- H-elimination step cyclo[C(CH2O)CHCHCHCH]* → cyclo[C(CHO)CHCHCHCH]* + H* on an Rh(100) slab: rev-vdW-DF2 (remark: this method missed its lab check) energy barrier for the surface reaction from the adsorbed initial state 0.76 eV
- H2O(ads) → OH(ads) + H(ads) on Mo(110) at an I precoverage of 6.2 nm⁻², A = 1.12 nm²: RPBE//rev-vdW-DF2 energy barrier for the surface reaction from the adsorbed initial state 0.75 eV, reverse barrier height, Eb,rev, from products at infinite separation on the surface 1.65 eV, transition-state destabilisation relative to the clean surface, both energies referenced to the gas (positive = less stable) 0.57 eV
- reaction Ru(C2H5)Cp(CO)2* → Ru(cyclo[CCHCHCHCH])(C2H5)(CO)2* + H* on Ru(10-15) precovered with 4.1 C2H5 per nm², A = 1.69 nm²: r²SCAN+rVV10//rev-vdW-DF2 (remark: the same calculation in rev-vdW-DF2 missed its lab check on clean surfaces' barriers; the barrier may be far too high, as the path may not begin at the reactant's lowest pose) energy barrier for the surface reaction from the adsorbed initial state 0.56 eV